DFT results

crystal; space group; system; experimental value; functional; remark; result
tetragonal WMoZr₂Te₁₆; I422; -; -; GGA-PBEsol; -; mean atomic volume 28.9 Å³ per atom
orthorhombic Mo₃TiCN; Imm2; (010) slab, t_film = 6.4 Å; -; GGA-PBEsol; -; surface energy σ 2.26 J/m^2
NaScO2; R-3m; Cd substituting for Na, under +4.5% of biaxial strain in the (0001) plane, 1 in 7; -; PBE+D2; doubtful: it includes the strain energy of another functional's geometry; substitution energy E_sub 3.53 eV
rhombohedral TiCrN₂; R3̄m; -; -; r2SCAN meta-GGA; -; "density of states within about 0.4 eV of the Fermi energy 0.258 states/eV per atom; spin polarisation near the Fermi level -63.91 %; largest atomic spin magnetic moment 2.229 μB"
triclinic HfCl₄; P1̄; neutral vacancy on the chlorine sublattice (2-fold site), 30-atom supercell; -; DFT-LDA; -; "total magnetization of the cell 1 μB; largest atomic spin magnetic moment 0.449 μB"
YSc2In2N5; R3m; neutral Y-on-Sc antisite (site 2 of 2), 30-atom cell; -; r2SCAN meta-GGA; -; "average nearest-neighbor outward relaxation at the defect site 0.067 angstrom; largest atomic shift in the host crystal 0.075 angstrom"
tetragonal CuO; P4₂/mmc; (101) slab, t_film = 12.6 Å; CuO (C2/c): work function 5.34 eV (photoelectric threshold of semiconductor, surface possibly not fully clean); r2SCAN meta-GGA; -; E_vac − E_F 5.48 eV
monoclinic Cu₅Ni; C2/m; (010) slab, t_film = 7.5 Å; -; r2SCAN meta-GGA; doubtful; density of states within about 0.2 eV of the Fermi energy 0.438 states/eV per atom
monoclinic Bi₃SbTe₆; Cm; -; -; PBE+D3(BJ); -; mean atomic volume 33.1 Å³ per atom
RhAl2; Fm-3m; Ni substituting for Al, 1 in 16; -; r2SCAN meta-GGA; -; "lattice constant a 5.805 angstrom; mean distance between the dopant and its 4 nearest neighbours 2.464 angstrom; per-atom volume change ΔV/V_0 -1.097 %"
trigonal Al₂AsSb; P3m1; -; -; GGA-PBEsol; -; mean atomic volume 26.0 Å³ per atom
AgCuO2; C2/m; (010) surface, 5.7 Å film; -; DFT-LDA; -; calculated band gap 0.00 eV
Sr2SnS4; Ama2; neutral Sr vacancy (8-fold site), 28-atom cell, from the pure elements; -; GGA-PBEsol; -; defect formation energy 7.27 eV
monoclinic Al₂Ga₃Sb₅; Cm; neutral antimony on the gallium site (site 1 of 3), 30-atom supercell; -; HSE06 hybrid DFT; doubtful; total magnetization of the cell 0.000 μB
orthorhombic TiZrSi₂; Pmn2₁; (100) slab, t_film = 5.6 Å; -; GGA-PBEsol; -; E_vac − E_F 3.94 eV
tetragonal SnNa₄S₄; P4̄2₁c; (001) slab, t_film = 7.0 Å; bulk SnNa4S4 (tetragonal, second modification): band gap 3.25 eV; HSE06@PBE; -; calculated band gap 3.03 eV
orthorhombic Zr₂PbBaO₆; Amm2; neutral vacancy on the oxygen sublattice (6-fold site), 30 atoms per supercell, pure elements as reference; -; GGA-PBEsol; -; defect formation energy 6.32 eV
zinc-blende SiGe; F-43m; -; Si0.5Ge0.5 (alloy, amorphous): optical gap 1.45 eV (film, hydrogenated a-Si,Ge:H, about 50 at.% Ge, glow discharge, Tauc plot); HSE06 hybrid DFT; -; calculated band gap 1.11 eV
orthorhombic Cd₄S₃Se; Amm2; -; -; Stillinger-Weber (force field); -; highest zone-center phonon frequency of the computed cell 374.0 cm-1
MnFeNi2; I-4m2; (100) surface, 5.2 Å film; -; GGA-PBE; not the ground state; calculated band gap 0.00 eV
InS; P63/mmc; sheet, 1 layer; -; PBE0@PBE; -; E_vac − E_VBM 7.23 eV
Ge2AsP; Cm; sheet, 2 layers; -; PBE0@PBE; doubtful; E_vac − E_VBM 5.22 eV
Ca2WN2; C2/m; (010) surface, 5.2 Å film; -; GGA-PBE; -; surface energy σ 0.74 J/m^2
tetragonal BaO₂; -; (001) slab, t_film = 13.5 Å; -; GGA-PBEsol; -; surface energy σ 0.29 J/m^2